Calculated properties

optB88-vdW//rev-vdW-DF2 gives the surface reaction RuCl₄(ads) + B(ads) → RuCl₃(ads) + BCl(ads) on Ru(0001) bearing 23.6 preadsorbed B per nm² (lateral cell area: 1.02 nm²) (remark: the same calculation in rev-vdW-DF2 missed its lab check on clean surfaces' barriers; the surface itself rearranges; a bond is so stretched that an adsorbate may be little more than its pieces; an adsorbed state may be short-lived; the layer has a lower arrangement that the search missed; the barrier may be far too high, as the path may not begin at the reactant's lowest pose; the search may have missed a lower arrangement of the layer; the barrier may be far too high, as the top wasn't joined to the reactant; the barrier may be too low, as DFT didn't follow the whole path; no saddle, as the path falls straight to the products) an E_max(proposed path) − ΣE(separately adsorbed reactants) of 0.64 eV. B3LYP-D4/C-PCM predicts that the breaking of the Al-O bond by HBr(aq) in aluminum silicate modeled as the cluster Al(OH)₂(H₂O)-OSi(OH)₃ (3 more waters included explicitly, 1 mol dm⁻³ etchant with its components already associated, metal first takes up the new ligand) (remark: this method missed its lab check; the metal has fewer neighbors than in many solids, so may react far more easily than its film; the metal may hold too few waters; ωB97M-V's barriers on metals are below measured ones; forms with a further bridge, which can be much lower, were left out) has a ΔG at 25 °C from the lower to the upper of the two points defining the ωB97M-V barrier of 55.1 kJ/mol. r²SCAN+rVV10//rev-vdW-DF2 predicts that dissociation of adsorbed CHNH₂ into CHNH* and H* on Al-terminated Ni₂Al₃(101̄1) (remark: not checked against measurements) has an energy change of the surface reaction, each species adsorbed on its own of -0.95 eV. r2SCAN meta-GGA gives Se migration along the Σ5 (210)[001] symmetric tilt grain boundary in fcc Ag (remark: this method missed its lab check) an energy of the Se–vacancy complex on Ag sites above the most stable Se configuration there of 0.16 eV. HSE06 ΔSCF on r²SCAN+rVV10 geometries predicts that a surface Hf atom (bonded to 5 O, and to P of the adsorbate; 0.9 Å below the adsorbate-free surface's top heavy atom) beside intact adsorbed PH3 on bare monoclinic HfO2(001) (coverage 0.95 per nm²) (remark: its lab check passed, but had no case like this; the surface is metastable, as it has a lower form; less sure for a transition metal in a compound) has a Hf 4f7/2 CLS relative to the substrate component of -0.05 eV. r²SCAN on HSE06 geometries predicts that a Ga substitutional paired with a Se substitutional in diamond cubic silicon (space group Fd3̄m) (q = 0, S = 1/2, approximately C_3v symmetry) (remark: probably depends on the cell's size) has a total spin population on the Ga atoms of 0.02 electrons, a total spin population on the Se atoms of 0.03 electrons and a total spin population on the Si atoms of 0.95 electrons. PBEsol ΔSCF on r²SCAN+rVV10 geometries predicts that a surface Mg atom (bonded to 4 O, and to F of the adsorbate; level with the adsorbate-free surface's top heavy atom; one of 3 alike) beside reacted XeF2 (split into Xe (with no bond to the surface) and 2 × F (on Mg)) on bare, unpassivated (100) MgO (coverage 0.71 × 10¹⁴ cm⁻²) (remark: its lab check passed, but had no case like this; its calibration, in a metal, may not carry over; other products may be lower) has a binding energy E_b of the magnesium 2p3/2 level with respect to the vacuum level of the surface without adsorbates (calibrated to one measured line) of 54.09 eV. TASK predicts that an O vacancy close to the o-Hf₀.₅Zr₀.₅O₂(100)/a-Al₂O₃ heterointerface (at a depth of 2.3 Å in amorphous Al₂O₃ from interface 1, 3-fold coordinated by Al) (remark: one site in one model; shallow levels aren't counted; a lower structure may be missing) has a stable charge state with the Fermi level at the VBM of orthorhombic Hf₀.₅Zr₀.₅O₂ of 2 e and a most stable charge state for E_F at the conduction band minimum of orthorhombic Hf₀.₅Zr₀.₅O₂ of 0.00 e. LAK on r²SCAN+rVV10 geometries predicts that 2H-MoSe₂:Ru (P63/mmc, [Ru] = 6.7×10²⁰ cm⁻³, 4.17% of Mo sites) (bulk, neutral dopants in a periodic supercell, pristine r2SCAN+rVV10 lattice constants, C2v site symmetry, SOC neglected) (remark: not checked against measurements; another form is close in energy, and other methods may prefer it; other states lie between the host-like edges) has a calculated dopant-induced band-gap change ΔE_g between host-derived band edges of 0.073 eV. rev-vdW-DF2//r²SCAN+rVV10 predicts that the etch step (*Ge)2(*GeH)GeCl + HF(g) → (*Ge)2GeClF + *GeH2 (HF breaking the Ge-Ge dimer bond) on Ge(100)-(2×1):H with one H per dimer atom (1.28 nm² slab model) (remark: not checked against measurements) has a ΔE_ads prior to reaction (< 0 when bound) of -0.35 eV and an energy of the product state with respect to the non-interacting reactants of -0.35 eV. r²SCAN+rVV10 gives ZrO₂ (polar orthorhombic Pca2₁) doped with La on 12.5% of the cation sublattice and charge-balanced by vacancies on 3.12% of O sites (on a (001) polar-phase template at 0% epitaxial strain, in its own energetically favored orientation, one Zr₂₈La₄O₆₂ quasirandom configuration) (remark: not checked against measurements; the polar phase is strongly distorted; the best-oriented polar phase is strongly distorted) an energy relative to the polar orthorhombic Pca2_1 film of 0.0 meV per formula unit. r²SCAN+rVV10 predicts that the reaction O(surface) + H2S(g) → S(surface) + H2O(g) on bixbyite-structure Y₂O₃(111) slab, originally clean, partially S-exchanged (1.5 O per nm² replaced) (A = 1.94 nm² per surface cell) (remark: not checked against measurements) has an average ΔE of reaction over the coverage range from zero to the present coverage of -0.25 eV and an incremental reaction energy, averaged from 0.5 per nm² up to this coverage of -0.20 eV. BEEF-vdW on rev-vdW-DF2 geometries gives an ordered monolayer of the sulfonic acid C10H5F17O3S (R-SO3H → RSO3* + ½ H2, R = 1H,1H,2H,2H-perfluorodecyl) on clean Ta(110) single-crystal surface (2-molecule cell, 3.72 molecules/nm²) (remark: this kind of calculation missed its lab check; such changes were mostly too negative) a work function change upon coating of -1.10 eV. r2SCAN meta-GGA gives an O atom (bonded to 2 In and 1 Ga at 1.85 to 2.28 Å) in a-InGaZnO (In:Ga:Zn = 3:2:1) (quenched structure 6, no defects) (remark: such values missed their lab check; a learned potential made the glass) a NQCC C_Q for ¹⁷O of 5.15 MHz and a η (EFG) of 0.34. DLPNO-CCSD(T)/CBS//B3LYP-D4 plus ωB97M-V/SMD solvation gives Si-O bond breaking by acid hydrolysis (H₃O⁺, aqueous) in the Si(OH)F₂-OSiH₃ cluster model of SiO₂ (explicit solvation by 2 further H2O, 1 mol dm⁻³ etchant, by an associative mechanism) (remark: this method missed its lab check; probably too high, as the hydronium must stay beside the bond) a Gibbs free energy of the reactant complex relative to the separated reactants at 25 °C of 29.3 kJ/mol, a Gibbs free energy of the first transition state (Si-O bond formation) relative to the separated reactants at 25 °C of 60.9 kJ/mol, a relative Gibbs energy of intermediate 1 (adduct, 25 °C, separated reactants = 0) of 56.1 kJ/mol, a Gibbs energy ΔG of transition state 2 (transfer of hydrogen) relative to the infinitely separated reactants at 25 °C of 84.0 kJ/mol, a Gibbs free energy of the second intermediate (adduct) relative to the separated reactants at 25 °C of 77.9 kJ/mol and a ΔG(separated reactants → H-transfer TS3) at 25 °C of 81.8 kJ/mol. ωB97M-V//ωB97X-D3(BJ) predicts that the gas-phase dissociation Si(OMe)3(dmp)⁺ → Si(OMe)3 + dmp⁺ (rearranged) (dmp: 3-dimethylaminopropyl) (remark: not checked against measurements) has an E_diss at 0 K of 1.89 eV.